Simulation summary

With RPBE//rev-vdW-DF2, we obtain for the reaction AlH2(iPr-amd)* → AlH(iPr-amd)* + H* on Al/Cu-terminated θ-CuAl2(101) (iPr-amd: N,N'-diisopropylacetamidinate) (remark: this method puts whole depositions too far uphill) a ΔrE for separately adsorbed species of -0.93 eV.
With RPBE//rev-vdW-DF2, we obtain for the reaction AlH2(dmap)* → AlH(dmap)* + H* on Al-terminated Ni2Al3(10-11) (dmap: 1-dimethylamino-2-propoxide) (remark: this method puts whole depositions too far uphill) a ΔrE for separately adsorbed species of 0.02 eV.
With HSE06-D3(BJ)//r2SCAN+rVV10, we obtain for the etch step (*N)3Si(NH2) + HF(g) + H2O(g) → (*N)2SiF(NH2) + *NH + H2O(g) (HF breaking the Si-N back bond, with H2O as the proton's relay) on β-Si3N4(10-10) with a mixed termination of 4.5 NH2 nm⁻² and 4.5 NH nm⁻² (A_cell = 1.32 nm²) (remark: not checked against measurements) an E(separated products) − E(separated reactants) of -0.38 eV and an energy of the separated products relative to the separated reactants for the best site found of -0.63 eV.
With rev-vdW-DF2//r2SCAN+rVV10, we obtain for the etch step (*Ge)GeF3 + *Ge-F → *Ge + *Ge + GeF4(g) (GeF4 leaving, with a neighbour's F; once the site has reacted with 2 F2) on Ge(110):F (1 F per top Ge) (A_cell = 1.36 nm²) (remark: not checked against measurements; the atom is taken from another neighbour than the equation's) a reaction energy (to the separated products, at the best site found) of -0.10 eV.
Calculations on the Zr(CH3)Cl3* → ZrCl3* + CH3* step on Al-terminated D0₂₃ ZrAl3(110) with optB88-vdW//rev-vdW-DF2 (remark: this method puts whole depositions too far uphill) yield a ΔrE for separately adsorbed species of 0.46 eV.
Calculations on the SiHCl2–Cl bond-breaking step SiHCl3* → SiHCl2* + Cl* on Si-terminated t-MoSi2(112) with 1.8 C6H6 nm⁻² preadsorbed (slab cell with a surface area of 1.65 nm²) with rev-vdW-DF2 (remark: not checked against measurements; an adsorbed state may be short-lived) yield a ΔrE for separately adsorbed species of -1.00 eV.
Calculations on the reaction Ni(Me-amd)* + H* → Ni* + HMe-amd* on Ni/Si-terminated NiSi(010) (axes b < a < c) (HMe-amd: N,N'-dimethylacetamidine, Me-amd: N,N'-dimethylacetamidinate) with rev-vdW-DF2 (remark: this method puts whole depositions too far uphill) yield a ΔrE for separately adsorbed species of 0.24 eV.
Calculations on CHCCHCHCC* + O* -> CCCHCHCC* + OH* on Rh (100) with RPBE//rev-vdW-DF2 (remark: not checked against measurements) yield a ΔrE for separately adsorbed species of 0.00 eV.
With RPBE//r2SCAN+rVV10, we obtain for the reaction O-H* + MoCl5 → O-MoCl4* + HCl (first ligand exchange) on monoclinic HfO2(-111) ALD starting surface with 2.3 terminal hydroxyls and 2.3 bridging hydroxyls (OH) per nm² (in-plane supercell area 1.31 nm²) (remark: not checked against measurements) an energy of reaction between isolated reactants and isolated products of -0.69 eV, a reaction energy from separated reactants to adsorbed products, before desorption of -0.66 eV and an energy cost of desorbing the gaseous product from the surface of -0.03 eV.
With RPBE//rev-vdW-DF2, we obtain for the reaction CH3OH* → CH3* + OH* on Ru(10-15) precovered with 1.8 acac per nm² (1.69 nm² cell, acac: acetylacetonate) (remark: not checked against measurements) a ΔrE for separately adsorbed species of -0.86 eV.
With rev-vdW-DF2, we obtain for the bond scission of adsorbed PtHF5 that gives PtF5* and H* on platinum (111) (remark: this method puts whole depositions too far uphill) a ΔrE for separately adsorbed species of -0.18 eV.
Calculations on the etch step *PH2 + *PH → *P + PH3(g) (PH3 forming from PH2 and a neighbouring PH; once the site has reacted with 3 HF) on adsorbate-free InP(110) (1.47 nm² slab cell) with r2SCAN+rVV10 (remark: not checked against measurements; other bonds change too; the initial surface may have a lower form; the reference surface relaxed to a lower form) yield a reaction energy with products at infinite separation, best site found of 1.27 eV.
With r2SCAN+rVV10//rev-vdW-DF2, we obtain for the reaction Mo(CH2CHCH2)Cp(CO)2* → Mo(CH2CCH2)Cp(CO)2* + H* on Mo(111) (remark: this method puts whole depositions too far uphill) a ΔrE for separately adsorbed species of -0.49 eV.
With rev-vdW-DF2, we obtain for the step HfI4* + SiCl3* → HfI3* + SiCl3I* on the Si-terminated (210) facet of HfSi (axes b < c < a) (remark: this method puts whole depositions too far uphill; an adsorbate has partly split) a ΔrE for separately adsorbed species of 0.98 eV.
With HSE06-D3(BJ)//r2SCAN+rVV10, we obtain for the etch step (*NH)2(*O)Si(OH) + H2O(g) + H2O(g) → (*NH)2Si(OH)2 + *OH + H2O(g) (H2O breaking the Si-O back bond, with a second H2O as the proton's relay) on a-Si2N2O slab carrying 1.7 NH2, 3.4 OH and 3.4 NH per nm² of surface (at the Si atom initially bonded to two O (1.62, 1.66 Å) and two N (1.70, 1.73 Å), 1.66 Å bond cleaved, 1.18 nm² surface cell) (remark: not checked against measurements; its edge-sharing tetrahedra may be unusually reactive; one patch of a glass that a learned potential made; one site of one small amorphous model; the surface is metastable, as it has a lower form) an E(separated products) − E(separated reactants) of -0.37 eV, a reaction energy from separated reactants to adsorbed products of -0.91 eV and an energy required to desorb the volatile reaction product of 0.54 eV.
Calculations on the etch step *Al + *NH + HCl(g) + H2O(g) → *Al-Cl + *NH-H + H2O(g) (HCl splitting its H-Cl bond over Al and NH, with H2O as the proton's relay) on slab of AlN(10-10) with one OH adsorbed at each top-layer Al site and one H at each top-layer N site (A_cell = 0.93 nm²) with rev-vdW-DF2//r2SCAN+rVV10 (remark: not checked against measurements; other bonds change too; the surface is metastable, as it has a lower form) yield an energy of the separated products relative to the separated reactants for the best site found of 1.16 eV.
Calculations on the reaction Hf-O + NH3 → Hf-NH2 + H-O of one molecule with one Hf-O bond in La2Hf2O7 glass (at one 2.03 Å bond of the attacked HfO6 unit, selected for low transition-state energy, the leaving O bound to 1 Hf and 3 La at 87°, 95° and 96° from the bond) with r2SCAN on r2SCAN+rVV10 geometries (remark: the same calculation in r2SCAN+rVV10 missed its lab check on reaction energies; a learned potential made the glass; other bonds change too; the search is unsure in glasses with a metal; the attacked bond doesn't fully break) yield an energy of the product minus that of the free molecule plus the empty glass of 0.66 eV.
Calculations on the reaction Ta-N + NH3 → Ta-NH2 + H-N of one molecule with one Ta-N bond in Ta3N5 glass (for cleavage of one 1.97 Å bond selected for a low transition-state energy, where the attacked Ta has 5 N neighbors and the departing N has 3 Ta neighbors, with angles of 100° and 135° to the bond at that N) with PBE0-D3(BJ) on r2SCAN+rVV10 geometries (remark: the same calculation in r2SCAN+rVV10 missed its lab check on reaction energies; a learned potential made the glass; other bonds change too; the search is unsure in glasses with a metal; the attacked bond doesn't fully break) yield an energy of the product minus that of the free molecule plus the empty glass of -0.47 eV.
Calculations on the reaction Cu(Me-amd)* → Cu* + Me-amd* on Al/Cu-terminated η2-CuAl(001) (axes b < c < a) (Me-amd: N,N'-dimethylacetamidinate) with RPBE//rev-vdW-DF2 (remark: this method puts whole depositions too far uphill) yield a ΔrE for separately adsorbed species of -0.51 eV.
With rev-vdW-DF2 on r2SCAN+rVV10 geometries, we obtain for the reaction Si-N + HBr → Si-Br + H-N of one molecule with one Si-N bond in non-crystalline SiBCN with 8 atom % H (represented by Si28B24N54C8H10) (minimum over the sampled bonds of this type) (remark: the same calculation in r2SCAN+rVV10 missed its lab check on reaction energies; the glass is a bond-switching model; this glass's gap and easiest reactions may be those of defects) an energy of the product minus that of the free molecule plus the empty glass of -1.19 eV.
With rev-vdW-DF2 on r2SCAN+rVV10 geometries, we obtain for the reaction Si-CH3 + H2S → Si-SH + CH4 of one molecule with one Si-CH3 bond in porous methylated silica glass (SiCOH) containing two CH3 groups per three Si (modeled by Si27C18O45H54) (site-averaged over 3 representative bonds) (remark: the same calculation in r2SCAN+rVV10 missed its lab check on reaction energies; the glass is a bond-switching model) an overall reaction energy from the separated molecule and glass to the reacted glass and gaseous by-product (negative if exothermic) of -0.60 eV.
With rev-vdW-DF2 on r2SCAN+rVV10 geometries, we obtain for the reaction Si-O + NH3 → Si-NH2 + H-O of one molecule with one Si-O bond in Zn2SiO4 glass (minimum over the sampled bonds of this type) (remark: the same calculation in r2SCAN+rVV10 missed its lab check on reaction energies; a learned potential made the glass; the search is unsure in glasses with a metal) an energy of the product minus that of the free molecule plus the empty glass of -0.40 eV.
Calculations on CF3C(O)2CHC(CF3)O* cleavage to hfac* + O* at the Ir(100) surface (hfac: hexafluoroacetylacetonate) with rev-vdW-DF2 (remark: not checked against measurements) yield a ΔrE for separately adsorbed species of -0.60 eV.
With r2SCAN+rVV10, we obtain for the etch step (*C)3CH + Cl(g) → (*C)3C• + HCl(g) (Cl• taking H) on fully hydrogen-covered diamond(111), a single H on each outermost C (0.88 nm² slab cell) (remark: not checked against measurements; without the halogen atom's spin-orbit coupling) an E_rxn, isolated reactants to isolated products of -0.21 eV.